Simulation summary

Crystal  Space group  System  Method  Remark  Result
Sn3Ge2Si  Cm  -3.6% uniaxial strain along [100]  DFT (r2SCAN)  -  a 13.72 angstrom; lattice constant b 4.310 angstrom; unit cell dimension c 6.118 angstrom; ρ 5.325 g/cc; mean nearest-neighbour (NN) spacing 2.517 angstrom; shortest Si–X distance (X in the first shell) 2.369 angstrom
beta-silicon nitride  P6_3/m  [0001] axis strained uniaxially by -0.5%  CHGNet 0.3.0+D3(BJ) (machine-learned potential)  -  E(ε) − E(0) 0.343 meV atom⁻¹; uniaxial tensile stress (negative in compression) -2.010 GPa
hexagonal NNa6P  P-6m2  -  DFT-PBEsol  -  E_f 0.02 eV/atom
orthorhombic NaO6Sn2Sr  Cmmm  -  MACE-MPA-0 (machine-learned potential)  -  E_f -1.90 eV/atom
triclinic Ge5Mn3O14Rb2  P1  -  PBE+U  -  volume 15.1 Å³ per atom
rhombohedral GeO6Ti2Zn  R3  -  PET-MAD-S 1.6 (machine-learned potential)  -  volume 11.0 Å³ per atom
tetragonal Hf2KLaO6  I-42m  +3% axial strain along [001] at fixed cross-section  DFT-PBE  -  E(ε) − E(0) 11.41 meV atom⁻¹; uniaxial tensile stress (negative in compression) 8.663 GPa
AuAg2In3  Fmm2  -  LAK  doubtful  density of states N(E) averaged over approximately EF ± 0.2 eV 0.286 states/eV per atom
trigonal AsH18Na3P2  P-3m1  (10-10)-plane biaxial strain: -1.5%  PET-MAD-S 1.6 (machine-learned potential)  -  volume 9.0 Å³ per atom
orthorhombic Nb3Si4Ta3  Amm2  (001)-plane biaxial strain: +1.6%  DFT-PBEsol  -  density of states N(E) averaged over approximately EF ± 0.2 eV 0.642 states/eV per atom
orthorhombic Cr3LiO8  Pnnm  -  r2SCAN+rVV10  not the ground state  maximum spin magnetic moment on a single atom 2.300 Bohr magnetons
NbW2MoSe8  Pmm2  +1.5% biaxial strain in the (010) plane, other dimensions held  GFN1-xTB (tight binding)  -  E(ε) − E(0) 4.529 meV atom⁻¹; average in-plane stress (tensile positive) 2.378 GPa
Ge2SSe  -  2D form  DFT-PBEsol  -  electron affinity χ 3.39 eV
rhombohedral GeN8Si4Zr  R3m  (11-20)-plane biaxial strain: +2%  WC  -  computed band gap Eg 1.11 eV
tetragonal Cd2P2Pb  P-4m2  -  DFT-PBE  -  softest optical mode frequency at q = 0 (negative if unstable) 43.42 cm⁻¹
LaNaOS  P4/nmm  -  DFT-PBE  -  conduction-band effective mass 0.38 m0